Computed values

Ti2CaPbO6 (Cmcm, No. 63) by LAK → directional harmonic mean hole mass ⟨1/mh*⟩⁻¹ 0.561 m_0